DFT results

CaIn2I4 (calcium indium iodide) [No. 12] by HSE06 -> calculated lowest direct bandgap 3.04 eV, calculated band gap including spin-orbit coupling 2.80 eV, calculated minimum vertical band gap in the presence of SOC 2.96 eV
intermetallic YNi4Rh2 [No. 139] by r2SCAN -> yttrium 4d density of states at the Fermi energy per eV per yttrium atom 0.22, nickel 3d density of states at the Fermi energy per eV per nickel atom 0.70, rhodium 4d density of states at the Fermi energy per eV per rhodium atom 1.07
CuTlSbTe3 [No. 11] by r²SCAN+rVV10 -> thallium 6s density of states at the Fermi energy per eV per thallium atom 0.090, thallium 6p density of states at the Fermi energy per eV per thallium atom 0.080, copper 3d density of states at the Fermi energy per eV per copper atom 0.26, antimony 5s density of states at the Fermi energy per eV per antimony atom 0.17, antimony 5p density of states at the Fermi energy per eV per antimony atom 0.055, tellurium 5s density of states at the Fermi energy per eV per tellurium atom 0.006
LiTlMoF6 (lithium thallium molybdenum fluoride) [No. 5] by r²SCAN+U shifted to the HSE06 gap -> long-wavelength index of refraction 1.63, optical permittivity ε_opt 2.65, n(589 nm) 1.67, static electronic birefringence 0.046, Δn(589 nm) 0.065, direct optical absorption onset E_onset at 1 μm⁻¹ 2.39 eV